Computed values

compound & system & method & remark & result \\
\hline
amorphous ternary oxide containing indium and gallium in a mole ratio of 3 to 1 & O atom (bonded to 3 In; 3.12 Å from the defect) at an O vacancy (charge 0; the missing O was bonded to 3 In and 1 Ga; nearest metals In at 1.7 Å, In at 2.0 Å, Ga at 2.4 Å, In at 2.7 Å and In at 3.6 Å) & r²SCAN & such values missed their lab check; a learned potential made the glass & oxygen-17 quadrupolar coupling C_Q 5.06 MHz; EFG asymmetry parameter η 0.41 \\
amorphous Ga-Zn oxide (Ga:Zn = 1:1) & O atom (bonded to 2 Ga and 1 Zn; 3.71 Å from the defect) at an O vacancy holding one H (charge -1; as H on metal; the missing O was bonded to 2 Ga and 1 Zn; nearest metals Ga at 1.2 Å, Ga at 1.7 Å, Zn at 2.7 Å, Ga at 3.5 Å and Zn at 3.6 Å) & LAK on r²SCAN geometries & such values missed their lab check; a learned potential made the glass; metals trap two of the electrons & oxygen-17 quadrupolar coupling C_Q 5.00 MHz \\
amorphous In-Ga-Zn oxide (In:Ga:Zn = 5:1:6) & O atom (bonded to 4 Zn; 3.88 Å from the defect) at interstitial H (charge +1; as a hydroxyl; nearest metals Zn at 2.4 Å, Ga at 2.5 Å, In at 2.7 Å, In at 2.7 Å and In at 3.0 Å) & LAK on r²SCAN geometries & such values missed their lab check; a learned potential made the glass; includes a lasting rearrangement of the glass & oxygen-17 quadrupolar coupling C_Q 2.46 MHz \\
amorphous Ga$_{2}$O$_{3}$ (a-Ga$_{2}$O$_{3}$) & O atom (of a hydroxyl; neighbours Ga at 1.98 Å (which has 5 O), Ga at 2.01 Å (5 O); H at 0.970 Å; 0.97 Å from the defect) at interstitial H (charge -1; as a hydroxyl; nearest metals Ga at 2.4 Å, Ga at 2.5 Å, Ga at 2.8 Å, Ga at 3.0 Å and Ga at 3.0 Å) & LAK on r²SCAN geometries & such values missed their lab check; a learned potential made the glass; metals trap two of the electrons; includes a lasting rearrangement of the glass; the sign means little, as η is near 1 & oxygen-17 quadrupolar coupling C_Q 6.74 MHz; EFG asymmetry parameter η 0.98 \\
amorphous ternary oxide containing gallium and zinc in a mole ratio of 1 to 2 & O atom (bonded to 4 Zn; 3.64 Å from the defect) at an O vacancy holding one H (charge +1; as H on metal; the missing O was bonded to 1 Ga and 3 Zn; nearest metals Ga at 1.7 Å, Zn at 2.2 Å, Zn at 2.3 Å, Zn at 2.6 Å and Zn at 3.4 Å) & HSE06 on r²SCAN geometries & such values missed their lab check; a learned potential made the glass & oxygen-17 quadrupolar coupling C_Q 2.41 MHz \\
non-crystalline In–Ga–Zn oxide with [In]:[Ga]:[Zn] = 3:2:1 & O atom (bonded to 2 In, 1 Ga and 1 Zn; 2.77 Å from the defect) at an O vacancy (charge 0; the missing O was bonded to 2 In, 1 Ga and 1 Zn; nearest metals Ga at 1.5 Å, In at 2.1 Å, In at 2.6 Å, Zn at 2.9 Å and Zn at 3.0 Å) & HSE06 on r²SCAN geometries & such values missed their lab check; a learned potential made the glass & oxygen-17 quadrupolar coupling C_Q -3.99 MHz \\
non-crystalline In–Ga–Zn oxide with [In]:[Ga]:[Zn] = 1:4:1 & O atom (bonded to 3 Ga; 2.72 Å from the defect) at interstitial H (charge -1; as H on metal; nearest metals Zn at 1.6 Å, Ga at 1.8 Å, Ga at 2.4 Å, Ga at 2.8 Å and Ga at 2.9 Å) & HSE06 on r²SCAN geometries & such values missed their lab check; a learned potential made the glass; usually not the lowest form at this charge; includes a lasting rearrangement of the glass & oxygen-17 quadrupolar coupling C_Q 5.19 MHz \\
amorphous ternary oxide containing indium and gallium in a mole ratio of 1 to 1 & O atom (bonded to 2 In and 1 Ga; 2.95 Å from the defect) at an O vacancy (charge +2; the missing O was bonded to 3 In and 1 Ga; nearest metals In at 2.3 Å, Ga at 2.4 Å, In at 2.6 Å, In at 2.8 Å and In at 3.8 Å) & LAK on r²SCAN geometries & such values missed their lab check; a learned potential made the glass & oxygen-17 quadrupolar coupling C_Q 5.19 MHz \\